{"formula": "Ag1 Cs2 F5", "sg": "P4/mmm", "xc": "PBEsol", "remark": "doubtful: it relaxed to a cell whose proportions differ from the given one's by over 8%", "E_f [eV atom⁻¹]": -1.99}
{"formula": "S3 Se2 Sn3 Te1", "sg": "R3", "xc": "HSE06+D3(BJ)", "E_f [eV atom⁻¹]": -0.45}
{"formula": "Pb1 Pt2 Si1 Zr2", "sg": "R3m", "xc": "r2SCAN", "E_f [eV atom⁻¹]": -1.00}
{"formula": "BeCd4SSe4", "sg": "Imm2", "xc": "r2SCAN", "E_f [eV atom⁻¹]": -0.76}
{"formula": "Al1 In1 S2", "sg": "C2/c", "xc": "PBEsol", "E_f [eV atom⁻¹]": -0.81}
{"formula": "Nb2PtPd", "sg": "I4/mmm", "xc": "PBEsol", "E_f [eV atom⁻¹]": -0.51}
{"formula": "AgCuSb2S4", "sg": "I-42m", "xc": "PBEsol", "E_f [eV atom⁻¹]": -0.08}
{"formula": "Ga1 N5 Sc4", "sg": "Immm", "xc": "r2SCAN", "E_f [eV atom⁻¹]": -1.78}
{"formula": "Ag1 Co1 Sc2", "sg": "P4/mmm", "xc": "SOGGA", "E_f [eV atom⁻¹]": -0.32}
{"formula": "Ni3 Pd1 Si8", "sg": "Pm3̄m", "xc": "HSE06", "remark": "doubtful: it includes the strain energy of another functional's geometry", "E_f [eV atom⁻¹]": -0.30}
{"formula": "Ca1 Ga3 Li1 Ru1", "sg": "R3m", "xc": "r2SCAN", "E_f [eV atom⁻¹]": -0.40}
{"formula": "As1 C1 Ti2", "sg": "P6₃/mmc", "xc": "SevenNet-0 (machine-learned potential)", "E_f [eV atom⁻¹]": -0.97}
{"formula": "SbRh3", "sg": "Pm-3m", "xc": "PBEsol", "E_f [eV atom⁻¹]": -0.26}
{"formula": "Hg5S2SeTe2", "sg": "R3m", "xc": "rMS-RPBEl", "remark": "doubtful: it includes the strain energy of another functional's geometry", "E_f [eV atom⁻¹]": -0.11}
{"formula": "Ga5As2Sb3", "sg": "I-4m2", "xc": "PBEsol", "E_f [eV atom⁻¹]": -0.17}
{"formula": "Ti2Ru2C3N", "sg": "Cmmm", "xc": "PET-MAD-S 1.6 (machine-learned potential)", "E_f [eV atom⁻¹]": -0.29}